DFT results

## K2CdBrCl3 (space group Cm)
PET-OMAD-S (machine-learned potential) results
modulus of rigidity (Hill average): 8.65 GPa
Hill-averaged Young's modulus: 22.26 GPa
largest normal-mode wavenumber at the simulation cell's Brillouin-zone center: 229.4 cm⁻¹
mixing energy relative to K2CdBr4 and K2CdCl4 in the C2/m structure: 4.913 meV atom⁻¹
Poisson's ratio (Hill): 0.287
aggregate compressional wave velocity VP: 3.034 km/s

## Ac4S3SeTe2 (space group No. 8)
r2SCAN results
remark: doubtful
electron effective mass: 0.59 m0

## HfCu6Ga (space group P4/mmm)
PET-OMat-S (machine-learned potential) results
atomic volume: 13.6 Å^3/atom

## CdMoF6 (space group R-3)
SevenNet-0 (machine-learned potential) results
atomic volume: 16.8 Å^3/atom

## Cd4LaY (space group F-43m), on the lattice of Mg4LaY
r2SCAN results
electron-phonon coupling constant λ: 0.830
electron MFP at 300 K: 2.955 nm

## CaCu4In (space group F-43m), +1.5% uniaxial strain along [001]
HSE06 results
remark: without LO-TO splitting
highest phonon wavenumber at q = 0 (without LO–TO splitting): 231 cm⁻¹

## Na3CuAgAuC6 (space group Cm)
HSE06 results
calculated bandgap energy: 2.09 eV

## AlCuNiZr (space group No. 187)
SCAN results
density of states within about 0.2 eV of the Fermi energy: 0.568 states/eV per atom